| crystal | case | theory | remark | log10(net TOF / s⁻¹) at 250 °C, without competing reactions | log10(net TOF / s⁻¹) at 400 °C, without competing reactions | log10(net TOF / s⁻¹) at 550 °C, without competing reactions |
|---|---|---|---|---|---|---|
| a-SiO2 (4.1 OH/nm²) | reaction O-[C3H9Si]* + Si2Cl6 → O-Si(SiCl3)Cl2* + [C3H9Si]Cl at a full inhibitor layer of (dimethylamino)trimethylsilane (bound by SiMe3(NMe2) + H* → SiC3H9* + C2H7N; 2.8 per nm²), 1.45 nm² slab cell, gas phase at 10 Pa | transition-state theory on rev-vdW-DF2//r2SCAN+rVV10 | not checked against measurements; an unconfirmed saddle; one patch of a glass that a learned potential made; the slab has a lower form; with estimated vibrations | -18.7 | -14.9 | -12.4 |